Simulation summary

Q: What does revPBE give for Sc2In2AlN5 (R3m)?
A: The calculated band gap is 1.04 eV.

Q: What does HSE06@PBE give for LaYTaNbO8 (P2) (+0.75% biaxial strain parallel to (001))?
A: The calculated minimum direct band gap is 5.696 eV.

Q: What does PBE give for Mg2Zn2S3Se (Amm2)?
A: The a-axis lattice constant is 3.977 angstrom, the lattice parameter b is 7.990 angstrom, the lattice parameter c is 11.31 angstrom, the ρ is 3.275 g cm⁻³, the nearest-neighbor distance averaged over all atoms is 2.413 angstrom and the shortest S–X distance (X in the first shell) is 2.380 angstrom.

Q: What does PBE+D3(BJ) give for WMoSSe3 (Cm)?
A: The a-axis lattice constant is 12.70 angstrom, the lattice parameter b is 3.251 angstrom, the lattice parameter c is 5.629 angstrom, the ρ is 7.928 g cm⁻³, the nearest-neighbor distance averaged over all atoms is 2.468 angstrom and the conventional unit cell angle β is 98.31 deg.

Task: estimate the PBE+U result for RbCrNb2O7 (Pmc2_1).
Answer: magnetic moment per atom 0.27 μB/atom

Q: What does LDA give for CaCdGe (P-62m) (remark: doubtful)?
A: The density of states within about 0.2 eV of the Fermi energy is 0.132 states/eV per atom.

Task: estimate the PBEsol result for BaBi2HfO6 (R32).
Answer: formation energy -2.02 eV/atom

Q: What does AM05 give for L12 AuCu3 (uniaxial [001] strain of +3%) (remark: without LO-TO splitting)?
A: The ω_max(Γ) is 247 cm^-1.

Task: estimate the PET-OMat-S (machine-learned potential) result for ordered W0.375Mo0.625N (P3m1).
Answer: isotropic shear modulus μ (Hill approximation) 206.6 GPa, Hill-averaged Young's modulus 520.4 GPa, stiffness matrix element C11 608.0 GPa, stiffness matrix element C12 239.2 GPa, stiffness matrix element C13 207.3 GPa and stiffness matrix element C33 731.0 GPa

Q: What does LDA give for perovskite potassium trifluoromagnesate (Pm-3m)?
A: The formation energy is -3.78 eV/atom.

Q: What does SCAN give for a sheet of CdCl2?
A: The ionization potential (IP) is 8.38 eV.

Q: What does PET-MAD-S 1.6 (machine-learned potential) give for Hf3W3Sb2 (R32)?
A: The lowest optical-branch frequency at the BZ center (negative for an imaginary mode) is 77.04 cm^-1.